Computed values

At the r2SCAN level, NbMoN2 (Pmm2, orthorhombic) shows a density of states within about 0.4 eV of the Fermi level of 0.388 states/eV per atom. At the r2SCAN level, neutral interstitial B (B_i) in TiNbRu4Al2 (R-3m, rhombohedral) (cell size N_atoms = 32) shows a density of states within about 0.4 eV of the Fermi level of 0.185 states/eV per atom. According to r2SCAN, In2GaAs2Sb (P3m1, trigonal) has a density of states within about 0.4 eV of the Fermi level of 0.060 states/eV per atom. At the GFN1-xTB (tight binding) level, neutral antisite Ge on the Si sublattice (GeSi) (site 2 of 3) in GeSi7 (R3, rhombohedral) (cell size N_atoms = 32) shows a density of states within about 0.4 eV of the Fermi level of 0.228 states/eV per atom. At the PBE level, a neutral C vacancy (VC) (next to 2 Nb and 4 Ta) in TaNb2C3 (I4/mmm, tetragonal) (cell size N_atoms = 30) shows a density of states within about 0.4 eV of the Fermi level of 0.385 states/eV per atom. At the PBE level, substitutional B on the C site (BC) (site 2 of 2) in Nb6AlSiC4 (P-6m2, hexagonal) (site fraction 1/16) shows a density of states within about 0.4 eV of the Fermi level of 0.360 states/eV per atom. According to PBE, half-Heusler LuPtBi (F-43m) has a density of states within about 0.4 eV of the Fermi level of 0.077 states/eV per atom. According to r2SCAN, S substituting for N (site 2 of 2) in δ-MoN (P63mc) (1 in 16) has a density of states within about 0.4 eV of the Fermi level of 0.376 states/eV per atom. At the revPBE level, rock-salt SnSb (Fm-3m) shows a density of states within about 0.4 eV of the Fermi level of 0.440 states/eV per atom. According to PBE+D3(BJ), a neutral S vacancy (Vac_S) (next to 3 V) in VNbS4 (P-6m2, hexagonal) (cell size N_atoms = 24) has a density of states within about 0.4 eV of the Fermi level of 0.600 states/eV per atom, a net spin moment of the cell of 0.004 μB and a largest spin moment on one atom of 0.001 μB. At the r2SCAN+D3(BJ)-ATM level, substitutional B on the N site (BN) (next to 1 Hf, 1 Ti and 4 Zr) in HfZr2Ti2N5 (Cm, monoclinic) (site fraction 1/15) shows a density of states within about 0.4 eV of the Fermi level of 0.356 states/eV per atom. According to PBEsol, substitutional Cd on the Mg site (CdMg) in Mg2Sc (P6_3/mmc, hexagonal) (site fraction 1/16) has a density of states within about 0.4 eV of the Fermi level of 1.049 states/eV per atom.